[DFT-r2SCAN] LaOsSi3 [I4mm], -1% biaxial strain in the (001) plane (remark: without LO-TO splitting): top optical phonon = 399 cm-1
[PET-OMat-S (machine-learned potential)] trigonal BaSrZn2In2 [P-3m1] (remark: without LO-TO splitting): top optical phonon = 138 cm-1
[DFT (LDA)] hexagonal NbAl2 [P6/mmm] (remark: without LO-TO splitting): top optical phonon = 395 cm-1
[PET-OMat-S (machine-learned potential)] orthorhombic Cu3TaS2Te2 [Cmm2] (remark: without LO-TO splitting): top optical phonon = 390 cm-1
[r²SCAN+D3(BJ)] trigonal TaMo3Se7Te [P3m1], at 3 GPa (remark: without LO-TO splitting): top optical phonon = 350 cm-1
[MACE-MPA-0 (machine-learned potential)] hexagonal Ta3B2S [P6_3/mmc] (remark: without LO-TO splitting): top optical phonon = 582 cm-1
[DFT-r2SCAN] monoclinic In2GaAlSe4 [C2], +4.5% biaxial strain in the (001) plane, other dimensions held (remark: without LO-TO splitting): top optical phonon = 337 cm-1
[DFT (LDA)] rhombohedral InSnTe [R-3m] (remark: without LO-TO splitting): top optical phonon = 204 cm-1
[DFT-PBEsol] rhombohedral YIr2Zn [R3m], on the lattice of YCo2Zn (remark: without LO-TO splitting): top optical phonon = 272 cm-1
[r²SCAN+D3(BJ)] trigonal Hf3S3Se2Te [P3m1], +2.25% biaxial strain in the (0001) plane, other dimensions held (remark: without LO-TO splitting): top optical phonon = 303 cm-1
[PET-OMat-S (machine-learned potential)] tetragonal Pt5InP [P4/mmm] (remark: without LO-TO splitting): top optical phonon = 323 cm-1
[BEEF-vdW] tetragonal Nb2Co [I4/mcm] (remark: without LO-TO splitting): top optical phonon = 312 cm-1